Computed values

[r2SCAN meta-GGA] barium tellurite (P2₁/m): dimensionless Fröhlich coupling strength for electrons = 6.93, Fröhlich polaron coupling constant for holes = 6.94, ⟨ħω_LO⟩ = 32 meV
[r2SCAN meta-GGA] BaZnTe₂O₇ (Ama2): dimensionless Fröhlich coupling strength for electrons = 3.84, electron-polaron binding energy Eb = 205 meV, Fröhlich polaron coupling constant for holes = 4.61, hole-polaron binding energy Eb = 243 meV, ⟨ħω_LO⟩ = 50 meV